Computed values

r²SCAN predicts that orthorhombic RbAlF4 (space group Pmmn) has an occupation n_4p per Rb atom of 6.0, an occupied Rb 4p band centre relative to the VBM of -6.69 eV, an occupation n_3p per Al atom of 0.5, an occupied Al 3p band centre relative to the VBM of -3.46 eV, an occupation n_2p per F atom of 5.7 and an occupied F 2p band centre relative to the VBM of -1.66 eV.
r2SCAN+U gives Ba2MnHfO6 (space group Fm-3m) an occupation n_5p per Ba atom of 5.9, an occupied Ba 5p band centre relative to the VBM of -10.06 eV, an occupation n_3d per Mn atom of 4.8, an occupied Mn 3d band centre relative to the VBM of -3.86 eV, an occupation n_5d per Hf atom of 1.9 and an occupied Hf 5d band centre relative to the VBM of -2.93 eV.
r²SCAN gives orthorhombic Mg4TiAu5 (space group Pmmm) an occupation n_3d per Ti atom of 2.9, a normalized first moment of the occupied Ti 3d projected density of states about EF of -1.80 eV, an occupation n_5d per Au atom of 9.8 and a normalized first moment of the occupied Au 5d projected density of states about EF of -5.11 eV.
r2SCAN+rVV10 predicts that triclinic C6HCl4NO2 (space group P-1) has an occupation n_2p per N atom of 1.8, an occupied N 2p band centre relative to the VBM of -8.21 eV, an occupation n_3p per Cl atom of 5.0 and an occupied Cl 3p band centre relative to the VBM of -3.19 eV.
r²SCAN predicts that monoclinic La2NiGe2 (space group C2/m) has an occupation n_4s per Ge atom of 1.3, a normalized first moment of the occupied Ge 4s projected density of states about EF of -8.42 eV, an occupation n_4p per Ge atom of 2.9 and a normalized first moment of the occupied Ge 4p projected density of states about EF of -2.34 eV.
r2SCAN+U gives K2Cu3CoF12 (space group P-1) an occupation n_3p per K atom of 6.0, an occupied K 3p band centre relative to the VBM of -10.57 eV, an occupation n_3d per Cu atom of 8.9, an occupied Cu 3d band centre relative to the VBM of -3.76 eV, an occupation n_3d per Co atom of 6.6 and an occupied Co 3d band centre relative to the VBM of -5.09 eV.
r2SCAN+rVV10 predicts that monoclinic C15H23NO (space group C2) has an occupation n_2p per N atom of 3.5 and an occupied N 2p band centre relative to the VBM of -3.20 eV.
r²SCAN gives monoclinic Rb2Cd2TeO6 (space group C2/m) an occupation n_4p per Rb atom of 6.0, an occupied Rb 4p band centre relative to the VBM of -9.89 eV, an occupation n_4d per Cd atom of 9.9, an occupied Cd 4d band centre relative to the VBM of -6.49 eV, an occupation n_5s per Te atom of 0.7 and an occupied Te 5s band centre relative to the VBM of -9.02 eV.
r2SCAN+U predicts that orthorhombic CsBa2NpO5 (space group Immm) has an occupation n_5p per Cs atom of 5.9, an occupied Cs 5p band centre relative to the VBM of -8.79 eV, an occupation n_5p per Ba atom of 5.9, an occupied Ba 5p band centre relative to the VBM of -12.06 eV, an occupation n_6d per Np atom of 1.6 and an occupied Np 6d band centre relative to the VBM of -3.57 eV.
r²SCAN predicts that LiTlCdO3 (space group P21/m) has an occupation n_2p per O atom of 5.1 and an occupied O 2p band centre relative to the VBM of -1.87 eV.
r²SCAN gives LaPuPd2As2O2 (space group P4mm) an occupation n_4p per As atom of 3.5, a normalized first moment of the occupied As 4p projected density of states about EF of -3.63 eV, an occupation n_2p per O atom of 4.7 and a normalized first moment of the occupied O 2p projected density of states about EF of -4.20 eV.
r2SCAN+rVV10 gives AgHg2NpO6 (space group P-1) an occupation n_5f per Np atom of 3.6, an occupied Np 5f band centre relative to the VBM of -3.02 eV, an occupation n_2p per O atom of 4.7 and an occupied O 2p band centre relative to the VBM of -3.36 eV.
r²SCAN gives orthorhombic Dy3Co6Sn5 (space group Immm) an occupation n_5d per Dy atom of 2.3, a normalized first moment of the occupied Dy 5d projected density of states about EF of -2.58 eV, an occupation n_3d per Co atom of 7.8, a normalized first moment of the occupied Co 3d projected density of states about EF of -2.23 eV, an occupation n_5s per Sn atom of 1.4 and a normalized first moment of the occupied Sn 5s projected density of states about EF of -8.01 eV.
r²SCAN gives SrCu2P2 (space group P4/nmm) an occupation n_3d per Cu atom of 9.7, a normalized first moment of the occupied Cu 3d projected density of states about EF of -3.31 eV, an occupation n_3p per P atom of 4.2 and a normalized first moment of the occupied P 3p projected density of states about EF of -3.51 eV.
r2SCAN+rVV10 gives triclinic C13H9FO3 (space group P-1) an occupation n_2p per F atom of 5.3 and an occupied F 2p band centre relative to the VBM of -5.96 eV.
r²SCAN predicts that Y4Al2O (space group I4/mmm) has an occupation n_4d per Y atom of 1.8, a normalized first moment of the occupied Y 4d projected density of states about EF of -2.05 eV, an occupation n_3p per Al atom of 2.6, a normalized first moment of the occupied Al 3p projected density of states about EF of -1.42 eV, an occupation n_2p per O atom of 4.9 and a normalized first moment of the occupied O 2p projected density of states about EF of -6.14 eV.
r2SCAN+rVV10 predicts that monoclinic Tl3PuS3 (space group P21/m) has an occupation n_6s per Tl atom of 1.8, an occupied Tl 6s band centre relative to the VBM of -5.34 eV, an occupation n_6p per Tl atom of 1.0, an occupation n_6d per Pu atom of 2.0, an occupation n_5f per Pu atom of 5.3 and an occupied Pu 5f band centre relative to the VBM of -0.80 eV.
r²SCAN predicts that CaIrCuGe2 (space group I-4m2) has an occupation n_4p per Ge atom of 3.2 and a normalized first moment of the occupied Ge 4p projected density of states about EF of -3.74 eV.
r2SCAN+U gives cubic Cs2LiCeCl6 (space group Fm-3m) an occupation n_5p per Cs atom of 6.0, an occupied Cs 5p band centre relative to the VBM of -7.98 eV, an occupation n_5d per Ce atom of 1.6, an occupation n_4f per Ce atom of 1.2, an occupied Ce 4f band centre relative to the VBM of -0.26 eV and an occupation n_3p per Cl atom of 5.6.
r²SCAN gives BaPt2Ga2 (space group P4/nmm) an occupation n_5p per Ba atom of 5.9, a normalized first moment of the occupied Ba 5p projected density of states about EF of -13.29 eV, an occupation n_5d per Pt atom of 9.1, a normalized first moment of the occupied Pt 5d projected density of states about EF of -3.33 eV, an occupation n_4s per Ga atom of 1.4 and a normalized first moment of the occupied Ga 4s projected density of states about EF of -6.43 eV.
r²SCAN gives hexagonal Pr3UO6Cl3 (space group P63/m) an occupation n_2p per O atom of 4.7, an occupied O 2p band centre relative to the VBM of -2.61 eV, an occupation n_3p per Cl atom of 5.4 and an occupied Cl 3p band centre relative to the VBM of -2.49 eV.
r²SCAN gives orthorhombic La6AuZn5 (space group Immm) an occupation n_5d per La atom of 2.6, a normalized first moment of the occupied La 5d projected density of states about EF of -1.68 eV, an occupation n_4f per La atom of 0.2, a normalized first moment of the occupied La 4f projected density of states about EF of -1.12 eV, an occupation n_5d per Au atom of 9.5 and a normalized first moment of the occupied Au 5d projected density of states about EF of -4.93 eV.
r²SCAN gives tetragonal Cu2BeSnS4 (space group I-42m) an occupation n_3d per Cu atom of 9.7, an occupied Cu 3d band centre relative to the VBM of -1.97 eV, an occupation n_5s per Sn atom of 1.2, an occupied Sn 5s band centre relative to the VBM of -9.03 eV, an occupation n_5p per Sn atom of 1.9 and an occupation n_3p per S atom of 4.7.
r2SCAN+rVV10 gives NpTe3 (space group Cmcm) an occupation n_6d per Np atom of 2.2, an occupation n_5f per Np atom of 4.2, a normalized first moment of the occupied Np 5f projected density of states about EF of -0.78 eV, an occupation n_5s per Te atom of 1.8, a normalized first moment of the occupied Te 5s projected density of states about EF of -11.21 eV and an occupation n_5p per Te atom of 4.1.